DFT results

compound  system  functional  remark  largest harmonic wavenumber of the hydrogen vibrations [cm^-1]  Bader net charge on hydrogen [e]
O vacancy with one H inside, in amorphous InMgO (cation ratio In:Mg = 5:1)  charge q = -1, H threefold coordinated to In at 1.92, 2.22 and 2.23 Å, with its closest O 2.48 Å away  r²SCAN  a learned potential made the glass; this method's wavenumbers just missed their lab check  1303  -0.51
O vacancy with one H inside, in amorphous InScO (cation ratio In:Sc = 5:1)  H attached to In (1.77 Å) and a second In (2.10 Å), 2.56 Å from the closest O, charge state q = -1  r²SCAN  a learned potential made the glass; this method's wavenumbers just missed their lab check  1677  -0.44